{"formula": "Sn2Pb3Nb3Ti6K", "sg": "C2/m", "xc": "r2SCAN+rVV10", "density [g cm⁻³]": 7.48, "E_compound − E_competing phases [meV/atom]": 45, "E_coh per atom [eV per atom]": 4.72, "density of states at the Fermi energy [per eV per atom]": 0.89}
{"formula": "Cs3BS3", "sg": "P21/c", "xc": "r2SCAN meta-GGA", "density [g cm⁻³]": 3.38, "E_compound − E_competing phases [meV/atom]": 10, "E_coh per atom [eV per atom]": 3.68}